Calculated properties

Si(111) terminated with 2/3 H and 1/3 As under −1% strain; LDA; grafting energy E_graft -0.150 eV per site